HSE06 gives Ta2Nb2Ru5Co (space group P-1) (remark: doubtful: it includes the strain energy of another functional's geometry) an energy measured from that of the Cm ordering with an unlike-pair fraction of 80% of 0.281 meV per atom.